Computed values

formula & space group & system & method & remark & result \\
\hline
ZnAs & F$\bar{4}$3m, No. 216 & - & r2SCAN+rVV10 & - & middle principal plasma frequency normalised by the highest 1 \\
CdTaS$_{2}$ & P6$_{3}$/mmc, No. 194 & - & r2SCAN+rVV10 & - & middle principal plasma frequency normalised by the highest 1 \\
LiCu$_{3}$S$_{8}$ & R$\bar{3}$, No. 148 & - & r²SCAN & - & middle principal plasma frequency normalised by the highest 1; average interband ε$_{2}$ from 800 to 2500 nm 12.1; mean absorption cross section per unit volume of a small sphere in water at wavelengths from 700 to 1350 nm 26.1 μm² per μm³; mean absorption cross section per unit volume of a small sphere in water at wavelengths from 400 to 700 nm 13.5 μm² per μm³ \\
Li$_{2}$MgPb$_{3}$ & P$\bar{3}$m1, No. 164 & - & r²SCAN & - & middle principal plasma frequency normalised by the highest 0.99 \\
KBaBi$_{2}$O$_{6}$ & Fm$\bar{3}$m, No. 225 & - & r²SCAN & - & middle principal plasma frequency normalised by the highest 1; average interband ε$_{2}$ from 800 to 2500 nm 0.0; mean absorption cross section per unit volume of a small sphere in water at wavelengths from 700 to 1350 nm 36.2 μm² per μm³; mean absorption cross section per unit volume of a small sphere in water at wavelengths from 400 to 700 nm 9.6 μm² per μm³ \\
TlCu$_{2}$Se$_{2}$ & I4/mmm, No. 139 & - & r2SCAN+rVV10 & - & middle principal plasma frequency normalised by the highest 1 \\
RaNbO$_{3}$ & Pm$\bar{3}$m, No. 221 & - & r²SCAN & - & middle principal plasma frequency normalised by the highest 1; redness minus yellowness (a* − b*) 40 \\
CaAs & P$\bar{6}$2m, No. 189 & wavelength: 633, thickness: 10 & PBEsol & only rough, in a semimetal & middle principal plasma frequency normalised by the highest 0.31 \\
NaAc2Cu3O6 & C2/m & - & r2SCAN+rVV10 & - & middle principal plasma frequency normalised by the highest 0.99 \\
TaSeS & P6$_{3}$mc, No. 186 & wavelength: 633, thickness: 200 & PBEsol & - & middle principal plasma frequency normalised by the highest 1; reflectivity at 633 nm 30 %; −Re(ε)/Im(ε) at a wavelength of 633 nm 0.00; L* 55; a* (+ red, − green) 11; CIELAB yellow-blue coordinate b* -9 \\
SrCu$_{2}$Si & R$\bar{3}$m, No. 166 & - & r²SCAN & - & middle principal plasma frequency normalised by the highest 1 \\
Cl$_2$H$_2$LuSc & No. 160 & - & r2SCAN+rVV10 & only rough, in a semimetal & middle principal plasma frequency normalised by the highest 1 \\
KCu$_{2}$S$_{2}$ & Pnma, No. 62 & - & r2SCAN+rVV10 & - & middle principal plasma frequency normalised by the highest 0.65 \\
Ca2HgN & R-3m & - & r2SCAN+rVV10 & - & middle principal plasma frequency normalised by the highest 1 \\
beta-brass (CuZn) & Pm-3m & - & r2SCAN+rVV10 & - & middle principal plasma frequency normalised by the highest 1 \\
ordered LiMg$_{0.5}$Hg$_{0.5}$ & F$\bar{4}$3m, No. 216 & - & r²SCAN & - & middle principal plasma frequency normalised by the highest 1 \\
Cs$_{2}$Cd$_{3}$PbBi$_{4}$ & P$\bar{4}$m2, No. 115 & - & r²SCAN & only rough, in a semimetal & middle principal plasma frequency normalised by the highest 0.97 \\
Li$_{3}$CuCl$_{2}$ & P4/nmm, No. 129 & - & r²SCAN & only rough, in a semimetal & middle principal plasma frequency normalised by the highest 1 \\
MgPdPb & F-43m & - & r²SCAN & - & middle principal plasma frequency normalised by the highest 1 \\
Sr$_{4}$Au$_{3}$ & I$\bar{4}$3d, No. 220 & - & r²SCAN & - & middle principal plasma frequency normalised by the highest 1 \\
Li2Ca5Hf10N16 & R-3m & - & r2SCAN+rVV10 & - & middle principal plasma frequency normalised by the highest 1 \\
Li2RhSb & F-43m & - & r²SCAN & - & middle principal plasma frequency normalised by the highest 1; average interband ε$_{2}$ from 800 to 2500 nm 11.5; mean absorption cross section per unit volume of a small sphere in water at wavelengths from 700 to 1350 nm 8.5 μm² per μm³; mean absorption cross section per unit volume of a small sphere in water at wavelengths from 400 to 700 nm 44.6 μm² per μm³ \\
Pt3Al5Si & Imm2 & - & r²SCAN & - & middle principal plasma frequency normalised by the highest 0.94; average interband ε$_{2}$ from 800 to 2500 nm 27.0; mean absorption cross section per unit volume of a small sphere in water at wavelengths from 700 to 1350 nm 1.6 μm² per μm³; mean absorption cross section per unit volume of a small sphere in water at wavelengths from 400 to 700 nm 41.4 μm² per μm³ \\
Ca9P & P-3m1 & - & r²SCAN & - & middle principal plasma frequency normalised by the highest 1 \\
SrAuAs & P63/mmc & - & r²SCAN & only rough, in a semimetal & middle principal plasma frequency normalised by the highest 1 \\
Na$_{8}$PdBi$_{7}$Sb$_{2}$ & P4/mmm, No. 123 & - & r2SCAN+rVV10 & - & middle principal plasma frequency normalised by the highest 1 \\
cubic perovskite BaNbO3 & Pm-3m & - & r²SCAN & - & middle principal plasma frequency normalised by the highest 1; redness minus yellowness (a* − b*) 35 \\
BaZn & Pm-3m & - & r²SCAN & - & middle principal plasma frequency normalised by the highest 1 \\
GaSb$_{2}$O$_{6}$ & P4$_{2}$/mnm, No. 136 & - & r²SCAN & - & middle principal plasma frequency normalised by the highest 1; average interband ε$_{2}$ from 800 to 2500 nm 1.0; mean absorption cross section per unit volume of a small sphere in water at wavelengths from 700 to 1350 nm 26.7 μm² per μm³; mean absorption cross section per unit volume of a small sphere in water at wavelengths from 400 to 700 nm 3.3 μm² per μm³ \\
Ba$_{2}$Zr$_{2}$O$_{5}$ & P4/mmm, No. 123 & - & r²SCAN & - & middle principal plasma frequency normalised by the highest 0.67; average interband ε$_{2}$ from 800 to 2500 nm 5.9; mean absorption cross section per unit volume of a small sphere in water at wavelengths from 700 to 1350 nm 8.1 μm² per μm³; mean absorption cross section per unit volume of a small sphere in water at wavelengths from 400 to 700 nm 14.3 μm² per μm³ \\
K$_{4}$B$_{3}$N$_{3}$ & P321, No. 150 & - & r²SCAN & - & middle principal plasma frequency normalised by the highest 1 \\
AcTeSe & Immm & - & r2SCAN+rVV10 & - & middle principal plasma frequency normalised by the highest 0.23 \\